At the DD-PBE0 on HSE06 geometries level, a pair made of a substitutional Zr impurity at the Y site and interstitial O in cubic yttrium oxide (charge 0, spin 1/2, on the Y site with 6 O at a mean 2.28 Å, about C1 symmetry, nucleus: O with 1 Zr at 2.12 Å, 1 O at 2.17 Å and 3 Y at 2.30 to 2.52 Å, part of the defect and with the most spin) (remark: this charge is never the stable one) shows an isotropic ¹⁷O hyperfine coupling a of -54.3 MHz, an axial ¹⁷O hyperfine coupling b (A∥ = a + 2b) of -96.4 MHz, a quadrupole coupling eQVzz/h of ¹⁷O of -10.9 MHz and a net spin on the atom (in its Voronoi cell) of 0.612 electrons. At the PBEsol on HSE06 geometries level, a substitutional Co impurity at the Ga site in monoclinic IGZO (P2/m, no. 10) (Ga and Zn ordered in rows, charge -1, spin 3/2, about Cs symmetry, nucleus: O with 1 Ga at 1.85 Å, 2 Zn at 1.95 to 2.19 Å and 1 Co at 2.02 Å, 2.02 Å from the atom with the most spin, mean of 2 alike) shows an isotropic ¹⁷O hyperfine coupling a of -15.0 MHz, an axial ¹⁷O hyperfine coupling b (A∥ = a + 2b) of -2.94 MHz, a quadrupole coupling eQVzz/h of ¹⁷O of 3.78 MHz and a net spin on the atom (in its Voronoi cell) of 0.075 electrons. According to HSE06, a pair made of a substitutional C impurity at the O site and H at an interstitial site in ferroelectric orthorhombic hafnium oxide (charge 0, spin 1/2, on the O site with 3 Hf at a mean 2.10 Å, about C1 symmetry, nucleus: O with 3 Hf at 2.04 to 2.19 Å, 2.62 Å from the atom with the most spin) (remark: this charge is never the stable one; the electron may be partly the host's own) has an isotropic ¹⁷O hyperfine coupling a of -21.4 MHz, an axial ¹⁷O hyperfine coupling b (A∥ = a + 2b) of -9.02 MHz, a quadrupole coupling eQVzz/h of ¹⁷O of 1.52 MHz, a field-gradient asymmetry η of 0.51, a net spin on the atom (in its Voronoi cell) of 0.054 electrons and a net s spin on the atom (in its PAW sphere) of 0.003 electrons. At the DD-PBE0 on HSE06 geometries level, Ru on Ti's site in rutile TiO2 (P42/mnm) (charge +2, spin 1, about C2 symmetry, nucleus: O with 1 Ru at 1.84 Å and 2 Ti at 2.12 to 2.13 Å, 1.84 Å from the atom with the most spin, mean of 2 alike) shows an isotropic ¹⁷O hyperfine coupling a of -0.61 MHz, an axial ¹⁷O hyperfine coupling b (A∥ = a + 2b) of -10.0 MHz, a quadrupole coupling eQVzz/h of ¹⁷O of -2.77 MHz and a net spin on the atom (in its Voronoi cell) of 0.066 electrons. At the r2SCAN on HSE06 geometries level, a substitutional Co impurity at the Mg site in cubic magnesium oxide (Fm-3m, no. 225) (charge 0, spin 3/2, about D2h symmetry, nucleus: O with 5 Mg at 2.09 to 2.10 Å and 1 Co at 2.12 Å, 2.12 Å from the atom with the most spin, mean of 2 alike) (remark: in a test radical the isotropic part was over 25% off the all-electron value) shows an isotropic ¹⁷O hyperfine coupling a of -13.2 MHz and an axial ¹⁷O hyperfine coupling b (A∥ = a + 2b) of -2.84 MHz. According to PBEsol on HSE06 geometries, a pair made of a substitutional Cl impurity at the O site and a substitutional La impurity at the Al site in α-alumina (charge 0, spin 1/2, about C1 symmetry, nucleus: O with 4 Al at 1.80 to 1.99 Å, 3.34 Å from the atom with the most spin) (remark: this charge is never the stable one) has an isotropic ¹⁷O hyperfine coupling a of -150 MHz, an axial ¹⁷O hyperfine coupling b (A∥ = a + 2b) of -5.58 MHz, a quadrupole coupling eQVzz/h of ¹⁷O of 2.91 MHz and a net spin on the atom (in its Voronoi cell) of 0.072 electrons. At the DD-PBE0 on HSE06 geometries level, a pair made of a substitutional Ga impurity at the Zr site and a substitutional Nb impurity at the Zr site in baddeleyite (zirconia) (charge +1, spin 1/2, about C1 symmetry, nucleus: O with 1 Ga at 1.91 Å and 2 Zr at 2.04 to 2.15 Å, 2.74 Å from the atom with the most spin) (remark: a lower, rearranged state exists) shows an isotropic ¹⁷O hyperfine coupling a of -4.01 MHz, an axial ¹⁷O hyperfine coupling b (A∥ = a + 2b) of -4.52 MHz, a quadrupole coupling eQVzz/h of ¹⁷O of -2.43 MHz and a net spin on the atom (in its Voronoi cell) of 0.024 electrons. At the PBEsol on HSE06 geometries level, Al on Si's site next to F on O's site in ZrSiO4 (I41/amd) (charge -1, spin 1/2, about Cs symmetry, nucleus: O with 1 Si at 1.62 Å and 2 Zr at 2.15 to 2.34 Å, 2.34 Å from the atom with the most spin) shows an isotropic ¹⁷O hyperfine coupling a of 2.00 MHz, an axial ¹⁷O hyperfine coupling b (A∥ = a + 2b) of 0.00 MHz, a quadrupole coupling eQVzz/h of ¹⁷O of -2.58 MHz and a net spin on the atom (in its Voronoi cell) of 0.006 electrons. At the r2SCAN on HSE06 geometries level, a substitutional Fe impurity at the La site in A-type lanthanum oxide (charge +1, spin 3, about Cs symmetry, nucleus: O with 5 La at 2.68 to 2.80 Å and 4 O at 2.97 to 3.02 Å, 3.31 Å from the atom with the most spin) (remark: in a test radical the isotropic part was over 25% off the all-electron value) shows an isotropic ¹⁷O hyperfine coupling a of -14.6 MHz and an axial ¹⁷O hyperfine coupling b (A∥ = a + 2b) of -19.3 MHz. According to DD-PBE0 on HSE06 geometries, a pair made of a substitutional C impurity at the O site and a substitutional W impurity at the Hf site in ordered Hf0.5Zr0.5O2 (Pc, no. 7) (polar orthorhombic phase, Hf and Zr in alternate (001) planes, charge +1, spin 1/2, on the O site with 2 Hf and 1 Zr at a mean 2.11 Å, about C1 symmetry, nucleus: O with 1 W at 2.07 Å, 1 Hf at 2.08 Å and 1 Zr at 2.22 Å, 2.6 Å from the atom with the most spin) (remark: this charge is never the stable one) has an isotropic ¹⁷O hyperfine coupling a of -10.4 MHz, an axial ¹⁷O hyperfine coupling b (A∥ = a + 2b) of -11.8 MHz, a quadrupole coupling eQVzz/h of ¹⁷O of -2.96 MHz and a net spin on the atom (in its Voronoi cell) of 0.069 electrons. According to PBEsol on HSE06 geometries, Hf on Ga's site next to Zn on Ga's site in beta-Ga2O3 (C2/m) (charge +1, spin 1/2, on the Ga site with 4 O at a mean 1.84 Å and the Ga site with 6 O at a mean 2.00 Å, about C1 symmetry, nucleus: O with 2 Ga at 1.90 to 2.02 Å and 1 Zn at 1.98 Å, with the most spin) has an isotropic ¹⁷O hyperfine coupling a of -38.8 MHz, an axial ¹⁷O hyperfine coupling b (A∥ = a + 2b) of -77.4 MHz, a quadrupole coupling eQVzz/h of ¹⁷O of -4.55 MHz and a net spin on the atom (in its Voronoi cell) of 0.501 electrons. According to r2SCAN on HSE06 geometries, a substitutional Sc impurity at the Si site in sinoite (disilicon dinitride oxide) (charge +1, spin 1, about C1 symmetry, nucleus: O with 2 Si at 1.61 to 1.64 Å, 2.64 Å from the atom with the most spin) (remark: in a test radical the isotropic part was over 25% off the all-electron value) has an isotropic ¹⁷O hyperfine coupling a of -6.13 MHz and an axial ¹⁷O hyperfine coupling b (A∥ = a + 2b) of -2.63 MHz. At the DD-PBE0 on HSE06 geometries level, a substitutional Hg impurity at the Ti site in tetragonal strontium titanate (I4/mcm, no. 140) (charge -1, spin 1/2, about C1 symmetry, nucleus: O with 1 Ti at 1.76 Å, 1 Hg at 2.26 Å and 3 Sr at 2.48 to 2.88 Å, 2.26 Å from the atom with the most spin) (remark: this charge is never the stable one; some of the distortion may be the host's own) shows an isotropic ¹⁷O hyperfine coupling a of 8.19 MHz, an axial ¹⁷O hyperfine coupling b (A∥ = a + 2b) of 0.38 MHz, a quadrupole coupling eQVzz/h of ¹⁷O of 0.99 MHz and a net spin on the atom (in its Voronoi cell) of -0.006 electrons. At the PBEsol on HSE06 geometries level, a pair made of a substitutional Al impurity at the Ge site and a substitutional F impurity at the O site in α-quartz germanium dioxide (P3_121, no. 152) (charge -1, spin 1/2, about C1 symmetry, nucleus: O with 2 Ge at 1.72 to 1.79 Å, 1.79 Å from the atom with the most spin) (remark: this charge is never the stable one) shows an isotropic ¹⁷O hyperfine coupling a of -95.1 MHz, an axial ¹⁷O hyperfine coupling b (A∥ = a + 2b) of -9.32 MHz, a quadrupole coupling eQVzz/h of ¹⁷O of -7.76 MHz and a net spin on the atom (in its Voronoi cell) of 0.067 electrons. According to DD-PBE0 on HSE06 geometries, Li on Zn's site next to a vacancy of O in wurtzite ZnO (P63mc) (charge 0, spin 1/2, about Cs symmetry, nucleus: O with 4 Zn at 1.93 to 1.99 Å, 4.56 Å from the atom with the most spin) (remark: this charge is never the stable one) has an isotropic ¹⁷O hyperfine coupling a of -14.3 MHz, an axial ¹⁷O hyperfine coupling b (A∥ = a + 2b) of -2.78 MHz, a quadrupole coupling eQVzz/h of ¹⁷O of -0.97 MHz and a net spin on the atom (in its Voronoi cell) of 0.018 electrons.